[DFT-LDA] NaRbO2 (space group Imm2): energy of formation = -1.38 eV/atom
[r2SCAN meta-GGA] MoSnS4 (space group I-4): energy of formation = -0.41 eV/atom
[HSE06 hybrid DFT] Li2BaTe2 (space group I4/mmm): energy of formation = -1.48 eV/atom
[DFT (PBEsol)] Ag2TiInO4 (space group C2/m) (remark: not the ground state): energy of formation = -1.46 eV/atom
[DFT (PBEsol)] RbKN2F (space group C2/m): energy of formation = -1.15 eV/atom
[GAM] V2PtS2Se4 (space group P3m1) (remark: doubtful: it includes the strain energy of another functional's geometry): energy of formation = -0.21 eV/atom
[r2SCAN+rVV10+SOC] Ga3Al2N3As2 (space group R3m): energy of formation = -0.45 eV/atom
[DFT-LDA] In4NPAs2 (space group R3m): energy of formation = -0.05 eV/atom
[SG4] InGa2Al2N5 (space group Imm2) (remark: doubtful: it includes the strain energy of another functional's geometry): energy of formation = -0.72 eV/atom
[r2SCAN+rVV10+SOC] BaSrSc4In2Ga2 (space group Amm2): energy of formation = -0.37 eV/atom
[PET-OMAD-S (machine-learned potential)] Ba2Zr2AsP (space group Imma): energy of formation = -0.91 eV/atom
[LDA+SOC] CsRb2As (space group Fm-3m) (remark: doubtful: it includes the strain energy of another functional's geometry): energy of formation = -0.33 eV/atom
[DFT (PBEsol)] Pb2CdSeSTe (space group Cm): energy of formation = -0.45 eV/atom
[r2SCAN meta-GGA] YScO3 (space group R3c): energy of formation = -3.85 eV/atom
[HSE06 hybrid DFT] Mg2RuGa (space group P63/mmc) (remark: doubtful: it includes the strain energy of another functional's geometry): energy of formation = -0.24 eV/atom
[DFT (PBEsol)] SiGe3C4 (space group Pm): energy of formation = 0.82 eV/atom